First-principles data

## SiGe [Pm]
PBE results
lattice constant a: 6.859 Å
lattice constant b: 3.961 Å
lattice constant c: 9.697 Å
density: 3.809 g/cm³
mean distance to the nearest neighbour: 2.400 Å
β of the conventional cell: 90.01 °

## 1T-hafnium(IV) selenide, titanium at the hafnium position, substitution level 1/9
PBE+D3(BJ) results
lattice constant a: 3.705 Å
lattice constant c: 6.109 Å
mean distance from the doped site to its 6 nearest neighbours: 2.586 Å
change in volume per atom: -1.514 %

## MoWS3Se [P3m1]
PBE+D3(BJ) results
lattice constant a: 3.181 Å
lattice constant c: 24.50 Å

## TiO [Pm-3m], N substituting for O, 1 in 12
PBE results
lattice constant a: 4.086 Å
mean distance from the doped site to its 4 nearest neighbours: 1.995 Å
change in volume per atom: 0.331 %

## GaAl3As3Sb [R3m]
r2SCAN results
lattice constant a: 8.207 Å
lattice constant c: 10.04 Å

## Ti₄GeSi₇ [C2], tantalum at the titanium position (site 2 of 3), substitution level 1/8
PBE results
lattice constant a: 8.610 Å
lattice constant b: 8.323 Å
lattice constant c: 4.842 Å
mean distance from the doped site to its 14 nearest neighbours: 2.869 Å
change in volume per atom: 0.318 %

## WSeTe [R3m]
PBE+D3(BJ) results
lattice constant a: 3.393 Å
lattice constant c: 19.82 Å
density: 9.843 g/cm³
mean distance to the nearest neighbour: 2.603 Å
mean spacing of the layers: 6.605 Å

## W₂Mo₂S₇Se [Cm], vanadium at the tungsten position (site 2 of 2), substitution level 1/4
PBE+D3(BJ) results
lattice constant a: 24.68 Å
lattice constant b: 3.172 Å
lattice constant c: 5.492 Å
mean distance from the doped site to its 6 nearest neighbours: 2.355 Å
change in volume per atom: -1.216 %

## Al₄Se₃S [P3m1], zinc at the aluminum position (site 2 of 4), substitution level 1/16
PBE+D3(BJ) results
lattice constant a: 3.709 Å
lattice constant c: 15.80 Å
mean distance from the doped site to its 4 nearest neighbours: 2.459 Å
change in volume per atom: -1.289 %

## matlockite (PbFCl) [P4/nmm]
PBEsol results
lattice constant a: 4.061 Å
lattice constant c: 7.186 Å
density: 7.331 g/cm³
mean distance to the nearest neighbour: 2.698 Å
shortest distance between two atoms: 2.519 Å
experimental value: a = 4.1, c = 7.22 Å (matlockite, single crystal, X-ray rotation and Laue), density = 7.129 g/cm³ (matlockite)

## SnSiO4 [Cmmm]
PBEsol results
lattice constant a: 6.278 Å
lattice constant b: 6.436 Å
lattice constant c: 2.956 Å
density: 5.860 g/cm³
mean distance to the nearest neighbour: 1.844 Å
shortest distance between two atoms: 1.770 Å

## Co2NiSi6 [I4/mmm]
PBE results
lattice constant a: 3.798 Å
lattice constant c: 16.14 Å
density: 4.923 g/cm³
mean distance to the nearest neighbour: 2.314 Å
shortest distance between two atoms: 2.301 Å

## CuPt-type InAlP₂
PBEsol results
lattice constant a: 4.009 Å
lattice constant c: 19.65 Å

## Pd4Se [P-421c]
r2SCAN results
lattice constant a: 5.276 Å
lattice constant c: 5.701 Å
density: 10.56 g/cm³
mean distance to the nearest neighbour: 2.471 Å
shortest distance between two atoms: 2.471 Å
experimental value: a = 5.234, c = 5.647 Å (tetragonal), density = 10.74 g/cm³ (pycnometry)

## titanium cobalt silicide (TiCoSi) [P31m], gallium at the silicon position (next to 3 Co and 6 Ti), substitution level 1/9
PBE results
lattice constant a: 6.047 Å
lattice constant c: 3.715 Å
mean distance from the doped site to its 9 nearest neighbours: 2.543 Å
change in volume per atom: 0.810 %

## LiSbSe₂ [P2₁/m], germanium at the antimony position, x_Ge = 25%
PBE results
lattice constant a: 5.624 Å
lattice constant b: 5.624 Å
lattice constant c: 5.968 Å
mean distance from the doped site to its 4 nearest neighbours: 2.699 Å
change in volume per atom: -4.632 %